Relaxed structures from a DFT study of interstitial Na at the Cd core of the Frank partial of interstitial type in CdTe (F-43m)

They can include metastable forms and reference structures, such as a clean host or a free molecule. Learned potentials proposed many of the starting structures, and made any amorphous part.

The defect in the dipole's cell (Cd312NaTe312, charge +1), relaxed in r2SCAN:
625
Lattice="24.1519 -24.6526 0.0031 23.9229 24.6526 -0.1369 0 0 18.5481" pbc="T T T"
Te 25.304 3.317 -0.05
Te 33.548 3.308 -0.066
Cd 28.024 4.238 -0.056
Cd 35.858 5.042 -0.065
Te 19.862 7.144 -0.06
Te 28.04 7.092 -0.087
Cd 22.587 8.014 -0.075
Cd 17.412 12.2 -0.072
Cd 30.62 -14.754 -0.031
Te 14.679 -12.529 0.001
Te 30.633 -11.934 -0.033
Cd 33.401 -11.334 -0.036
Cd 25.293 -10.849 -0.039
Te 33.368 -8.473 -0.042
Te 17.35 -8.411 -0.016
Cd 12.048 -8.163 0.014
Te 25.324 -8.009 -0.039
Cd 36.147 -7.942 -0.014
Cd 19.924 -7.161 -0.03
Cd 28.023 -7.11 -0.043
Te 12.219 -5.336 0.041
Cd 6.767 -5.105 0.002
Te 36.07 -5.028 0.04
Te 19.953 -4.3 -0.027
Te 28.061 -4.258 -0.045
Cd 22.624 -3.302 -0.033
Te 6.722 -2.285 -0.013
Te 30.872 -0.528 0.002
Te 22.612 -0.445 -0.036
Cd 17.05 0.317 -0.034
Cd 33.606 0.352 -0.034
Cd 25.329 0.466 -0.029
Te 17.012 3.334 0.019
Cd 19.739 4.26 -0.034
Te 11.855 8.571 0.022
Cd 14.693 8.783 -0.029
Te 14.633 11.659 -0.044
Cd 11.822 5.811 0.291
Cd 37.749 1.967 1.139
Cd 40.622 -1.314 2.011
Te 8.086 1.56 1.998
Na 37.483 -2.971 2.069
Te 43.189 -2.351 2.109
Cd 13.671 -1.028 2.086
Cd 45.512 2.401 2.113
Cd 39.963 5.769 2.145
Cd 34.558 8.683 2.149
Cd 24.14 23.231 2.136
Te 40.205 -5.76 2.164
Cd 42.981 -5.155 2.155
Te 15.997 -4.679 2.229
Cd 8.067 -1.239 2.213
Te 40.383 1.441 2.204
Cd 5.386 2.399 2.167
Te 12.859 4.125 2.232
Cd 32.129 4.282 2.241
Te 37.4 4.514 2.237
Te 23.957 7.082 2.245
Te 32.103 7.18 2.206
Cd 26.661 8.02 2.231
Te 26.726 10.868 2.207
Te 18.642 11.086 2.242
Te 34.684 11.527 2.175
Cd 21.375 11.866 2.223
Cd 29.393 11.891 2.193
Te 21.412 14.705 2.195
Te 29.455 14.744 2.178
Cd 24.106 15.602 2.185
Cd 32.04 15.959 2.177
Cd 16.082 16.056 2.215
Te 24.106 18.436 2.159
Cd 26.761 19.416 2.165
Te 24.217 -23.253 2.258
Te 21.387 -19.441 2.283
Cd 24.014 -18.423 2.279
Te 16.007 -16.07 2.305
Te 31.925 -15.739 2.278
Te 23.954 -15.599 2.282
Cd 18.604 -14.901 2.29
Cd 26.612 -14.644 2.278
Te 34.686 -12.333 2.311
Te 18.647 -12.069 2.295
Cd 13.283 -11.752 2.322
Te 26.612 -11.815 2.283
Cd 29.31 -10.964 2.284
Cd 21.258 -10.925 2.285
Te 37.43 -9.034 2.294
Te 21.3 -8.078 2.285
Te 29.315 -8.128 2.284
Cd 15.935 -7.537 2.27
Cd 32.066 -7.457 2.282
Cd 23.967 -7.08 2.284
Te 8.224 -5.863 2.295
Te 31.909 -4.57 2.29
Te 24.011 -4.23 2.281
Cd 18.549 -3.393 2.292
Cd 26.711 -3.308 2.286
Te 2.851 -2.401 2.303
Te 18.499 -0.506 2.292
Te 26.744 -0.456 2.287
Cd 29.464 0.446 2.312
Cd 21.2 0.478 2.278
Te 21.159 3.339 2.283
Te 29.433 3.305 2.265
Cd 23.896 4.23 2.271
Cd 15.647 4.599 2.262
Te 5.055 5.212 2.259
Cd 7.699 6.104 2.267
Te 15.836 7.521 2.277
Cd 18.59 8.225 2.258
Cd 13.34 12.741 2.276
Te 13.421 -8.914 2.35
Cd 10.798 -4.6 2.356
Cd 34.587 -3.947 2.39
Te 34.872 -0.956 2.371
Cd 10.536 9.491 2.371
Te 10.878 -1.761 2.451
Cd 37.01 0.04 4.094
Te 39.151 -1.981 4.382
Cd 44.429 -1.399 4.448
Cd 11.78 5.485 4.441
Cd 25.522 -22.234 4.531
Te 4.016 1.444 4.466
Te 44.317 1.401 4.453
Cd 8.978 2.368 4.527
Te 41.392 5.088 4.477
Te 28.042 7.093 4.548
Te 35.957 7.916 4.47
Cd 30.718 8.109 4.523
Cd 38.487 9.276 4.485
Te 22.68 10.867 4.54
Te 30.761 10.98 4.511
Cd 25.374 11.799 4.526
Cd 33.294 12.324 4.496
Te 25.428 14.643 4.502
Te 17.37 15.013 4.525
Cd 28.093 15.64 4.495
Cd 20.124 15.701 4.514
Te 20.124 18.523 4.472
Te 28.109 18.481 4.472
Cd 22.814 19.413 4.477
Te 22.889 22.242 4.459
Te 25.306 -19.411 4.588
Cd 20.085 -18.513 4.611
Cd 27.943 -18.436 4.582
Te 20.004 -15.705 4.611
Te 27.927 -15.615 4.59
Cd 30.611 -14.754 4.579
Cd 22.634 -14.65 4.604
Te 14.691 -12.537 4.627
Te 30.634 -11.932 4.601
Te 22.624 -11.819 4.608
Cd 33.395 -11.295 4.63
Cd 17.242 -11.233 4.603
Cd 25.292 -10.849 4.606
Te 9.502 -9.488 4.637
Te 17.331 -8.386 4.589
Te 33.369 -8.445 4.616
Te 25.324 -8.009 4.606
Cd 36.151 -7.912 4.606
Cd 19.92 -7.175 4.604
Cd 28.023 -7.112 4.612
Cd 6.798 -5.073 4.59
Te 36.107 -5.007 4.611
Cd 38.991 -4.796 4.574
Te 19.961 -4.313 4.592
Te 28.053 -4.26 4.621
Cd 14.685 -3.934 4.622
Cd 22.629 -3.303 4.596
Te 6.843 -2.242 4.556
Cd 4.16 -1.374 4.591
Te 30.849 -0.534 4.642
Te 22.621 -0.447 4.589
Cd 17.099 0.416 4.618
Cd 25.336 0.465 4.603
Cd 41.678 2.3 4.563
Te 25.309 3.317 4.589
Te 33.543 3.319 4.567
Te 16.966 3.374 4.581
Cd 28.028 4.239 4.583
Cd 19.721 4.259 4.592
Cd 35.851 5.067 4.571
Te 8.974 5.174 4.592
Te 19.861 7.144 4.578
Cd 22.588 8.013 4.564
Te 11.839 8.332 4.623
Cd 14.646 8.749 4.581
Te 14.597 11.62 4.596
Cd 17.378 12.172 4.552
Cd 12.024 -8.118 4.668
Te 12.134 -5.283 4.743
Cd 30.771 -3.41 4.667
Te 14.585 -1.075 4.674
Cd 33.564 0.373 4.661
Te 11.72 1.769 4.93
Cd 11.554 -1.091 5.077
Cd 37.748 2.016 5.718
Cd 43.012 -5.159 6.806
Te 43.145 -2.351 6.759
Cd 40.562 -1.337 6.788
Te 7.681 1.401 6.79
Cd 45.593 2.397 6.755
Cd 39.957 5.79 6.788
Te 32.1 7.183 6.843
Cd 34.556 8.681 6.795
Te 26.726 10.868 6.844
Te 34.684 11.523 6.813
Cd 29.393 11.89 6.829
Te 21.414 14.7 6.829
Te 29.448 14.743 6.817
Cd 24.109 15.601 6.819
Cd 16.077 16.007 6.848
Cd 32.026 15.97 6.812
Te 24.123 18.435 6.789
Cd 26.783 19.418 6.788
Cd 24.175 23.247 6.759
Te 24.306 -23.235 6.879
Te 21.404 -19.446 6.922
Te 29.207 -19.396 6.913
Cd 24.025 -18.42 6.906
Te 16 -16.052 6.947
Te 31.907 -15.702 6.91
Te 23.971 -15.595 6.917
Cd 18.598 -14.884 6.924
Cd 26.631 -14.638 6.914
Te 34.688 -12.384 6.924
Te 18.635 -12.052 6.926
Cd 13.289 -11.773 6.944
Te 26.632 -11.806 6.919
Cd 21.251 -10.922 6.927
Cd 29.33 -10.937 6.92
Te 37.416 -9.032 6.919
Te 21.292 -8.074 6.926
Te 29.36 -8.096 6.923
Cd 15.965 -7.601 6.937
Cd 32.101 -7.347 6.936
Cd 23.96 -7.076 6.923
Te 8.164 -5.853 6.939
Te 40.253 -5.817 6.853
Te 16.084 -4.75 6.923
Te 32.147 -4.477 6.931
Te 23.994 -4.226 6.926
Cd 18.596 -3.378 6.912
Cd 26.692 -3.308 6.941
Te 2.886 -2.395 6.896
Cd 8.085 -1.412 6.942
Te 18.543 -0.499 6.913
Te 26.732 -0.455 6.93
Cd 21.23 0.483 6.908
Te 40.337 1.432 6.854
Cd 5.075 2.447 6.867
Te 21.153 3.344 6.91
Te 29.432 3.306 6.904
Cd 23.89 4.232 6.904
Cd 32.128 4.286 6.883
Te 37.394 4.532 6.87
Cd 7.714 6.158 6.899
Te 23.961 7.083 6.881
Te 15.811 7.507 6.913
Cd 26.666 8.019 6.866
Cd 18.584 8.222 6.894
Cd 10.538 9.421 6.914
Te 18.632 11.082 6.871
Cd 21.369 11.86 6.855
Cd 13.331 12.748 6.915
Te 13.434 -8.938 6.963
Cd 34.923 -3.788 6.981
Te 34.922 -0.852 6.986
Cd 29.452 0.446 6.958
Cd 15.905 4.551 6.971
Cd 10.691 -4.52 7.074
Te 12.979 4.735 7.095
Te 10.758 -1.751 7.593
Te 12.02 2.149 7.637
Cd 37.036 0.076 8.732
Te 14.535 -0.905 8.812
Cd 9.222 2.527 8.795
Te 39.004 -2.044 8.999
Cd 14.656 -3.75 9.148
Cd 44.438 -1.412 9.081
Te 44.323 1.395 9.06
Te 41.399 5.099 9.108
Te 35.961 7.91 9.11
Cd 38.483 9.288 9.133
Te 30.76 10.982 9.148
Cd 33.29 12.329 9.129
Te 25.419 14.635 9.14
Cd 28.082 15.627 9.135
Cd 20.139 15.709 9.149
Te 20.155 18.529 9.119
Te 28.079 18.465 9.119
Cd 22.841 19.422 9.108
Te 22.909 22.251 9.077
Cd 25.466 -22.222 9.244
Te 25.292 -19.4 9.233
Cd 20.094 -18.506 9.24
Cd 27.929 -18.429 9.234
Te 20.006 -15.697 9.24
Te 27.926 -15.61 9.239
Cd 30.615 -14.759 9.245
Cd 22.639 -14.651 9.234
Te 30.625 -11.94 9.242
Te 22.631 -11.82 9.239
Cd 33.392 -11.342 9.244
Cd 25.299 -10.845 9.236
Te 33.351 -8.486 9.24
Te 25.332 -8.005 9.237
Cd 19.924 -7.16 9.247
Cd 28.031 -7.103 9.24
Cd 38.898 -4.834 9.153
Te 19.951 -4.299 9.25
Te 28.095 -4.253 9.241
Cd 30.832 -3.419 9.249
Cd 22.622 -3.301 9.249
Cd 4.069 -1.389 9.248
Te 22.611 -0.443 9.24
Cd 17.05 0.317 9.24
Cd 25.329 0.468 9.25
Te 3.943 1.43 9.221
Cd 41.686 2.315 9.175
Te 25.303 3.319 9.225
Te 33.541 3.327 9.207
Cd 28.024 4.238 9.221
Cd 19.74 4.259 9.239
Cd 35.854 5.055 9.219
Te 9.055 5.267 9.207
Te 19.862 7.144 9.211
Te 28.04 7.093 9.187
Cd 22.587 8.014 9.198
Cd 30.715 8.11 9.161
Cd 14.691 8.784 9.245
Te 22.674 10.866 9.176
Te 14.63 11.659 9.228
Cd 25.369 11.793 9.162
Cd 17.411 12.188 9.197
Te 17.388 15.02 9.168
Te 14.679 -12.525 9.275
Cd 17.244 -11.255 9.257
Te 9.502 -9.485 9.262
Te 17.35 -8.409 9.259
Cd 12.048 -8.162 9.286
Cd 36.127 -7.947 9.25
Te 12.218 -5.335 9.314
Cd 6.768 -5.106 9.274
Te 36.072 -5.065 9.275
Te 6.725 -2.286 9.261
Te 30.849 -0.535 9.275
Cd 33.563 0.375 9.261
Te 17.012 3.334 9.293
Te 11.854 8.568 9.295
Cd 11.821 5.809 9.564
Cd 37.763 2.003 10.424
Cd 40.501 -1.372 11.282
Te 8.087 1.559 11.272
Te 40.25 -5.811 11.441
Cd 43.005 -5.146 11.433
Te 43.119 -2.34 11.38
Cd 13.673 -1.028 11.361
Cd 5.387 2.398 11.441
Cd 45.504 2.399 11.404
Cd 39.972 5.788 11.428
Cd 34.553 8.693 11.424
Te 34.682 11.536 11.449
Te 24.116 18.433 11.434
Cd 26.769 19.415 11.439
Cd 24.147 23.233 11.413
Te 24.213 -23.252 11.539
Cd 15.934 -7.535 11.544
Te 15.994 -4.677 11.503
Cd 8.07 -1.24 11.487
Te 40.385 1.413 11.475
Te 29.433 3.306 11.54
Te 12.859 4.122 11.505
Cd 23.896 4.231 11.546
Cd 32.127 4.292 11.52
Te 37.405 4.549 11.517
Cd 15.646 4.599 11.536
Te 5.053 5.21 11.533
Cd 7.698 6.101 11.541
Te 23.957 7.083 11.519
Te 32.1 7.188 11.48
Cd 26.662 8.02 11.505
Cd 18.59 8.219 11.531
Te 26.726 10.869 11.482
Te 18.642 11.079 11.514
Cd 21.374 11.862 11.497
Cd 29.394 11.891 11.467
Cd 13.337 12.744 11.55
Te 21.414 14.7 11.469
Te 29.456 14.744 11.452
Cd 24.107 15.6 11.46
Cd 16.08 16.022 11.484
Cd 32.041 15.958 11.451
Te 21.392 -19.441 11.562
Cd 24.017 -18.418 11.555
Te 16.011 -16.054 11.581
Te 31.923 -15.743 11.552
Te 23.96 -15.593 11.557
Cd 18.611 -14.893 11.565
Cd 26.616 -14.631 11.552
Te 34.683 -12.341 11.586
Te 18.652 -12.062 11.57
Te 26.626 -11.801 11.557
Cd 13.282 -11.747 11.595
Cd 21.263 -10.921 11.559
Cd 29.325 -10.932 11.558
Te 37.421 -9.038 11.563
Te 13.42 -8.91 11.624
Te 21.305 -8.074 11.56
Te 29.352 -8.095 11.558
Cd 32.099 -7.367 11.555
Cd 23.973 -7.076 11.559
Te 8.224 -5.864 11.569
Cd 10.799 -4.601 11.63
Te 32.125 -4.497 11.564
Te 24.022 -4.226 11.555
Cd 34.901 -3.836 11.619
Cd 18.546 -3.39 11.567
Cd 26.727 -3.31 11.562
Te 2.856 -2.402 11.578
Te 34.859 -0.897 11.61
Te 18.499 -0.504 11.566
Te 26.745 -0.456 11.564
Cd 29.466 0.445 11.594
Cd 21.2 0.48 11.553
Te 21.159 3.342 11.557
Te 15.835 7.52 11.55
Cd 10.535 9.485 11.646
Te 10.88 -1.762 11.726
Cd 37.06 0.036 13.192
Te 39.025 -2.044 13.597
Cd 38.892 -4.834 13.725
Cd 44.412 -1.411 13.699
Te 4.018 1.444 13.741
Te 44.287 1.395 13.732
Cd 11.779 5.482 13.714
Te 35.954 7.933 13.747
Te 20.141 18.519 13.745
Te 28.111 18.48 13.749
Te 22.878 22.243 13.724
Cd 25.524 -22.234 13.806
Te 6.846 -2.243 13.831
Cd 41.638 2.289 13.846
Cd 8.98 2.366 13.802
Te 33.546 3.331 13.839
Te 41.393 5.082 13.755
Te 28.042 7.093 13.823
Cd 22.587 8.013 13.839
Cd 30.718 8.11 13.801
Cd 38.487 9.286 13.761
Te 22.679 10.866 13.815
Te 30.761 10.981 13.787
Cd 25.374 11.799 13.801
Cd 17.379 12.155 13.828
Cd 33.293 12.326 13.773
Te 25.429 14.642 13.777
Te 17.374 14.991 13.798
Cd 28.094 15.639 13.77
Cd 20.122 15.697 13.785
Cd 22.826 19.413 13.751
Te 25.307 -19.41 13.863
Cd 20.084 -18.515 13.886
Cd 27.943 -18.436 13.856
Te 20.006 -15.705 13.886
Te 27.922 -15.616 13.864
Cd 30.606 -14.759 13.851
Cd 22.636 -14.648 13.878
Te 14.69 -12.529 13.902
Te 30.623 -11.938 13.874
Te 22.629 -11.817 13.881
Cd 33.382 -11.306 13.9
Cd 17.243 -11.23 13.877
Cd 25.298 -10.844 13.879
Te 9.501 -9.486 13.913
Te 33.35 -8.46 13.882
Te 17.332 -8.383 13.862
Cd 12.023 -8.117 13.944
Te 25.335 -8.004 13.879
Cd 36.13 -7.942 13.886
Cd 19.921 -7.173 13.876
Cd 28.035 -7.101 13.879
Cd 6.801 -5.074 13.866
Te 36.074 -5.058 13.932
Te 19.961 -4.311 13.864
Te 28.097 -4.251 13.883
Cd 14.683 -3.934 13.897
Cd 30.834 -3.419 13.879
Cd 22.628 -3.301 13.864
Cd 4.166 -1.374 13.866
Te 14.586 -1.075 13.949
Te 30.856 -0.534 13.92
Te 22.622 -0.445 13.863
Cd 17.099 0.417 13.892
Cd 33.572 0.378 13.887
Cd 25.339 0.467 13.877
Te 25.31 3.318 13.864
Te 16.965 3.375 13.855
Cd 28.03 4.239 13.858
Cd 19.721 4.26 13.867
Cd 35.845 5.09 13.851
Te 8.973 5.172 13.866
Te 19.86 7.144 13.855
Te 11.838 8.328 13.898
Cd 14.644 8.748 13.855
Te 14.594 11.619 13.87
Te 12.132 -5.283 14.018
Te 11.722 1.769 14.206
Cd 11.555 -1.092 14.352
Cd 37.712 2.038 14.823
Cd 40.554 -1.331 15.822
Te 40.255 -5.834 16.014
Te 43.132 -2.347 16.021
Cd 45.586 2.394 16.016
Cd 24.172 23.247 16.019
Te 24.3 -23.235 16.15
Cd 43.009 -5.154 16.064
Te 7.683 1.401 16.065
Te 40.261 1.416 16.126
Cd 5.078 2.448 16.14
Te 37.393 4.499 16.133
Cd 39.939 5.786 16.054
Te 32.101 7.179 16.12
Cd 26.666 8.019 16.141
Cd 34.553 8.683 16.076
Te 26.726 10.868 16.12
Te 34.683 11.525 16.091
Cd 21.369 11.86 16.131
Cd 29.392 11.89 16.105
Te 21.414 14.7 16.103
Te 29.448 14.743 16.092
Cd 24.109 15.602 16.093
Cd 16.081 15.992 16.117
Cd 32.026 15.97 16.088
Te 24.124 18.436 16.069
Cd 26.783 19.419 16.064
Te 21.405 -19.448 16.195
Te 29.208 -19.396 16.187
Cd 24.025 -18.419 16.18
Te 15.998 -16.055 16.218
Te 31.907 -15.702 16.182
Te 23.971 -15.594 16.192
Cd 18.596 -14.886 16.197
Cd 26.631 -14.636 16.189
Te 34.688 -12.385 16.194
Te 18.635 -12.053 16.199
Cd 13.288 -11.772 16.221
Te 26.634 -11.804 16.194
Cd 21.251 -10.922 16.198
Cd 29.332 -10.933 16.195
Te 37.418 -9.037 16.203
Te 13.434 -8.937 16.238
Te 21.294 -8.074 16.198
Te 29.365 -8.092 16.196
Cd 15.965 -7.601 16.211
Cd 32.107 -7.339 16.197
Cd 23.961 -7.076 16.192
Te 8.164 -5.853 16.216
Te 16.084 -4.75 16.198
Te 32.155 -4.467 16.201
Te 23.997 -4.225 16.19
Cd 18.596 -3.377 16.184
Cd 26.696 -3.307 16.185
Te 2.884 -2.394 16.166
Cd 8.086 -1.412 16.218
Te 34.963 -0.832 16.242
Te 18.543 -0.498 16.187
Te 26.739 -0.454 16.203
Cd 29.462 0.446 16.23
Cd 21.23 0.484 16.181
Te 21.153 3.345 16.185
Te 29.435 3.306 16.179
Cd 23.89 4.232 16.178
Cd 32.134 4.28 16.159
Cd 15.905 4.551 16.246
Cd 7.715 6.157 16.173
Te 23.961 7.083 16.156
Te 15.812 7.507 16.187
Cd 18.584 8.223 16.172
Cd 10.538 9.42 16.188
Te 18.632 11.082 16.154
Cd 13.331 12.743 16.193
Cd 34.93 -3.766 16.254
Cd 10.691 -4.52 16.351
Te 12.979 4.735 16.369
Te 10.759 -1.751 16.868
Te 12.021 2.15 16.913
Cd 37.144 0.094 17.89
Te 14.535 -0.905 18.086
Cd 9.222 2.528 18.071
Te 39.145 -2.04 18.233
Cd 38.961 -4.866 18.29
Cd 44.444 -1.401 18.327
Te 44.31 1.401 18.325
Te 22.911 22.253 18.341
Cd 14.658 -3.751 18.424
Cd 41.664 2.3 18.416
Te 41.39 5.088 18.369
Te 35.965 7.898 18.383
Cd 30.716 8.107 18.437
Cd 38.483 9.285 18.406
Te 30.761 10.979 18.423
Cd 25.369 11.793 18.437
Cd 33.29 12.329 18.407
Te 25.418 14.636 18.415
Cd 28.081 15.628 18.41
Cd 20.141 15.713 18.419
Te 20.138 18.534 18.387
Te 28.078 18.466 18.396
Cd 22.828 19.425 18.381
Cd 25.468 -22.222 18.511
Te 25.294 -19.4 18.506
Cd 20.084 -18.512 18.509
Cd 27.931 -18.427 18.507
Te 20 -15.703 18.512
Te 27.931 -15.608 18.512
Cd 22.633 -14.656 18.508
Te 22.626 -11.824 18.513
Cd 17.244 -11.257 18.529
Te 9.502 -9.486 18.538
Cd 30.779 -3.398 18.461
Cd 4.064 -1.389 18.52
Te 3.945 1.43 18.493
Te 9.056 5.269 18.482
Te 22.674 10.867 18.451
Te 17.385 15.037 18.451
